* MgYAuCu(110) surface (F-43m, cubic), film 9.5 angstroms in thickness: HSE06 (remark: doubtful: it includes the strain energy of another functional's geometry) surface energy 1.04 J/m²
* HfPdSb(010) surface (Pnma, orthorhombic), film 6.5 angstroms in thickness: MS-PBEl (remark: doubtful: it includes the strain energy of another functional's geometry) surface energy 1.16 J/m²